First-principles data

1. ordered Hf0.75Ti0.25N [Pmm2], -2.25% uniaxial strain along [001]: PET-OMat-S (machine-learned potential) volume 11.1 Å³/atom
2. YSc2InN4 [Pmm2], +2.4% biaxial strain in the (001) plane: DFT-PBEsol calculated smallest direct gap 0.658 eV
3. TiIn [P4/mmm], on the lattice of TiAl: DFT-PBEsol (remark: without LO-TO splitting) highest zone-center phonon 316 cm-1
4. Na2InScO4 [P-3m1], on the lattice of Cu2InScO4: GW (G0W0 from PBE) calculated band gap 2.85 eV